First-principles data

| crystal | case | theory | remark | result |
|---|---|---|---|---|
| SiH2Cl* → SiH2* + Cl* on the Si-terminated Mo3Si(110) surface | - | RPBE//rev-vdW-DF2 | not checked against measurements | ΔEr (each adsorbed species calculated separately) 0.08 eV |
| amorphous HfO2 with 6.7 OH per nm² | reaction [C6H13S]* + HfCl4 → Cl* + [C6H13S]HfCl3 at a full inhibitor layer of hexanethiol (bound by HexSH + OH* → C6H13S* + H2O; 4.2 per nm²), less one molecule per cell,, 1.19 nm² cell | rev-vdW-DF2//r²SCAN+rVV10 | not checked against measurements; in the adsorbed product the ligand only bridges to the surface; one patch of a glass that a learned potential made | reaction energy to the adsorbed products, relative to the separated reactants -0.90 eV |
| reaction Co(EtCp)* → Co(cyclo[C(CHCH3)CHCHCHCH])* + H* on Al/Co-terminated CoAl(110) | - | r²SCAN+rVV10//rev-vdW-DF2 | this method puts whole depositions too far uphill; the energy of spin polarization is rev-vdW-DF2's; the program warned about an electronic state; the slab's lower magnetic state isn't used | ΔEr (each adsorbed species calculated separately) -0.46 eV |
| amorphous WO3 with an OH density of 4.1 nm⁻², as a model of native W oxide | reaction MoCl5 → MoCl4* + Cl* at a full inhibitor layer of bis(dimethylamino)dimethylsilane (bound by SiMe2(NMe2)2 + 2 H* → SiC4H13N* + C2H7N; 2.0 per nm²), surface cell area 1.46 nm² | rev-vdW-DF2//r²SCAN+rVV10 | not checked against measurements; a product has no bond to the surface, and might desorb; one patch of a glass that a learned potential made; other bonds change too; the reference layer relaxed to a lower form | reaction energy to the adsorbed products, relative to the separated reactants -1.01 eV |
| amorphous TiO2 with 4.1 OH per nm², carrying the product of O-H* + Ru(PhEt)(Et-chd) → O-Ru(PhEt)(Et-chd·H)* | reaction Ru(PhEt)(Et-chd·H)* + H2 → RuH(PhEt)(Et-chd·H)* + H* (with that H on an atom that held the fragment), 1.46 nm² cell | optB88-vdW//r²SCAN+rVV10 | not checked against measurements; a product has no bond to the surface, and might desorb; one patch of a glass that a learned potential made; other bonds change too; the precursor's own reaction is doubtful | reaction energy to the adsorbed products, relative to the separated reactants -0.08 eV |
| CH2CH* → CH2* + CH* on Si-terminated NiSi2(111) | - | RPBE//rev-vdW-DF2 | not checked against measurements | ΔEr (each adsorbed species calculated separately) 1.19 eV |
| reaction Mo(EtCp)2* + O* → Mo(cyclo[C(CHCH3)CHCHCHCH])(EtCp)* + OH* on Mo(110) | - | optB88-vdW//rev-vdW-DF2 | this method puts whole depositions too far uphill | ΔEr (each adsorbed species calculated separately) 0.61 eV |
| clean (110) surface of tungsten | reaction [C5H4N]* + HfCp2Me2 → Me* + [C5H4N]Hf(C5H5)2Me* (HfCp2Me2 = bis(cyclopentadienyl)dimethylhafnium) at a full inhibitor layer of pyridine (bound by pyridine → C5H4N* + ½ H2; 4.7 per nm²), less one molecule per cell,, surface cell area 1.48 nm² | rev-vdW-DF2//r²SCAN+rVV10 | not checked against measurements | reaction energy to the adsorbed products, relative to the separated reactants -0.04 eV |
| amorphous Al2O3 with 7.2 OH/nm² | reaction O-H* + APTES → O-Si(OEt)2(C3H8N)* + EtOH (APTES = (3-aminopropyl)triethoxysilane), surface cell area 1.11 nm² | HSE06-D3(BJ)//r²SCAN+rVV10 | not checked against measurements; one patch of a glass that a learned potential made; the slab has a lower form | reaction energy to the adsorbed products, relative to the separated reactants -2.87 eV; ΔE, separated reactants → separated products -1.87 eV; reaction energy from the separated reactants to the separated products, with the surface annealed -2.12 eV; energy required to desorb the gaseous product 1.00 eV |
| β-Si3N4(0001) surface with OH and NH densities of 6.0 and 6.0 nm⁻², respectively | reaction O-H* + Ru(EtCp)2 → O-Ru(EtCp)* + EtCpH (Ru(EtCp)2 = bis(ethylcyclopentadienyl)ruthenium), surface cell area 1.50 nm² | r²SCAN+rVV10 | not checked against measurements; the slab has a lower form | reaction energy to the adsorbed products, relative to the separated reactants 0.62 eV; ΔE, separated reactants → separated products 2.06 eV; reaction energy from the separated reactants to the separated products, with the surface annealed 1.89 eV; energy required to desorb the gaseous product 1.43 eV |
| the reaction H2O* + Cl* → HCl* + OH* on Al/Sc-terminated Al3Sc(111) | - | optB88-vdW//rev-vdW-DF2 | not checked against measurements | ΔEr (each adsorbed species calculated separately) 0.60 eV |
| clean GaAs(110) | reaction Ga(CH3)3(g) → Ga(CH3)2* + CH3* (dissociative adsorption; Ga(CH3)2 goes to the As atom and CH3 to the Ga atom) at two top atoms that surface each other across a trough (bare Ga and bare As), 1.35 nm² cell | HSE06-D3(BJ)//r²SCAN+rVV10 | not checked against measurements | E_rxn (product vs. separated reactants) -1.29 eV |
| surface reaction HCN_ads → CN_ads + H_ads on Ti5Si3(0001), Si/Ti termination | - | optB88-vdW//rev-vdW-DF2 | not checked against measurements; its magnetic state may differ from rev-vdW-DF2's; the program warned about an electronic state | ΔEr (each adsorbed species calculated separately) -0.12 eV |
| amorphous SiO2 with 4.1 OH/nm² | reaction [C2H3O2]* + Ti(NMe2)4 → NMe2* + [C2H3O2]Ti(NMe2)3 (Ti(NMe2)4 = tetrakis(dimethylamido)titanium) at a full inhibitor layer of acetic acid (bound by AcOH + OH* → C2H3O2* + H2O; 3.4 per nm²), less one molecule per cell,, surface cell area 1.45 nm² | r²SCAN+rVV10 | not checked against measurements; one patch of a glass that a learned potential made; the slab has a lower form | reaction energy to the adsorbed products, relative to the separated reactants -1.38 eV |
| the reaction CH3C(O)CHC(CH2)O* → CH3CCHC(CH2)O* + O* on Co/Si-terminated CoSi(100) | - | rev-vdW-DF2 | not checked against measurements | ΔEr (each adsorbed species calculated separately) 0.04 eV |
| *Ru(C2H4) → *Ru + *C2H4 on Ru(10-15) | - | r²SCAN+rVV10//rev-vdW-DF2 | this method puts whole depositions too far uphill | ΔEr (each adsorbed species calculated separately) -0.01 eV |
| the reaction BHN(C(CH3)(NCH(CH3)2))(CH(CH3)2)* → iPr-amd* + BH* on Cu(111) | iPr-amd: N,N'-diisopropylacetamidinate | RPBE//rev-vdW-DF2 | not checked against measurements | ΔEr (each adsorbed species calculated separately) 1.11 eV |
| the reaction HCO* → CO* + H* on Al-terminated RuAl(100) | - | rev-vdW-DF2 | not checked against measurements | ΔEr (each adsorbed species calculated separately) 0.49 eV |
| the reaction MoO2Br2* + SiCl3* → MoO2Br* + SiBrCl3* on Si-terminated hexagonal MoSi2(10-11) | - | RPBE//rev-vdW-DF2 | this method puts whole depositions too far uphill | ΔEr (each adsorbed species calculated separately) -0.04 eV |
| CH3CH2CH2* dissociation into CH3CH2CH* and H* on the Si-terminated C49-TiSi2(021) surface (a < c < b) | - | optB88-vdW//rev-vdW-DF2 | not checked against measurements | ΔEr (each adsorbed species calculated separately) 0.45 eV |
| CH2CH* → C2H2* + H* on the N-terminated ε-TaN(10-11) surface | - | rev-vdW-DF2 | not checked against measurements | ΔEr (each adsorbed species calculated separately) -0.90 eV |
| the reaction CNH2* → NH2* + C* on Ni/Si-terminated NiSi(010) (axes b < a < c) | - | rev-vdW-DF2 | not checked against measurements | ΔEr (each adsorbed species calculated separately) -0.33 eV |
| otherwise clean GaN(10-10) surface | reaction Cl* + H* → HCl(g) (recombinative desorption) at two bonded surface atoms (Ga-Cl and N-H), 1.32 nm² supercell | ωB97M-V//r²SCAN+rVV10 | not checked against measurements | energy of reaction to the separated products 3.22 eV |
| NH2/OH/NH-terminated amorphous Si2N2O (1.7, 3.4 and 3.4 groups/nm², respectively) | reaction Mo(CO)6 → Mo(CO)5* + CO, surface cell area 1.18 nm² | HSE06-D3(BJ)//r²SCAN+rVV10 | not checked against measurements; its edge-sharing tetrahedra may be unusually reactive; one patch of a glass that a learned potential made; the slab has a lower form | reaction energy to the adsorbed products, relative to the separated reactants 0.02 eV; ΔE, separated reactants → separated products 0.18 eV; energy required to desorb the gaseous product 0.16 eV |